Calculated properties

With DFT (r2SCAN), we obtain for ScZrPSe (R3m, #160) an average volume per atom of 20 Å³ per atom.
Calculations on a Lu_Y center in Ba2YB2O6Cl (P21/m, #11) (site fraction 1/4) with DFT (r2SCAN) yield a unit-cell edge length a of 6.424 Å, a unit cell dimension b of 5.299 Å, a lattice constant c of 11.29 Å, a mean distance between the dopant and its 7 nearest neighbours of 2.276 Å and a relative change in volume per atom of -0.544 %.
With vdW-DF3-opt1, we obtain for Ca4HfNb3N8 (R-3m, #166) a near-Fermi-level density of states (DOS, window half-width ≈ 0.4 eV) of 0.301 states/eV per atom.
Calculations on HfZr7C4N (R3m) with r2SCAN+SOC (remark: doubtful: it includes the strain energy of another functional's geometry) yield a mixing energy relative to Hf8C4N and Zr8C4N in the R-3m structure of -0.779 meV/atom.
Calculations on the (001) surface of TaIr (Pmma) (9.6 Å film) with DFT (r2SCAN) yield a surface energy of 2.5 J m⁻².
Calculations on a Ga_Si center (12-fold site) in C49 titanium disilicide (Cmcm, #63) (site fraction 1/36) with DFT-PBEsol yield a near-Fermi-level density of states (DOS, window half-width ≈ 0.4 eV) of 0.275 states/eV per atom.
With DFT-PBEsol, we obtain for Sc2FeAg (P4/mmm, #123) an average volume per atom of 17 Å³ per atom.
Calculations on HgZnSeTe (11-20) (P3m1, #156) (6.4 Å thick) with r2SCAN+D4+SOC (remark: doubtful: it includes the strain energy of another functional's geometry) yield a surface energy of 0.3 J m⁻².
Calculations on a neutral S vacancy (site 6 of 6) in Ag9BS6 (P1) (32-atom cell, from the pure elements) with PET-OMat-S+D3(BJ) (machine-learned potential) yield an E_form of 1.2 eV.
With DFT-PBEsol, we obtain for a Pb_Sn center in La3NiSn (P63/mmc, #194) (site fraction 1/6) (remark: doubtful: the cells may differ in a second way, such as a distortion that only some of them made, so their differences needn't come from the stated change) a near-Fermi-level density of states (DOS, window half-width ≈ 0.4 eV) of 1.026 states/eV per atom.
Calculations on a neutral V_Rh center in RhCu2Zn5 (C2/m, #12) (32-atom simulation cell, with respect to the elemental phases) with DFT (r2SCAN) yield an E_form of 1.7 eV.
Calculations on a neutral V_Sr center (site 1 of 2) in Sr3ZrFe2O9 (P-3m1, #164) (45 atoms per supercell) with DFT (r2SCAN) yield an average nearest-neighbor outward relaxation at the defect site of 0.091 Å and a maximum displacement of a host atom from its unrelaxed position of 0.103 Å.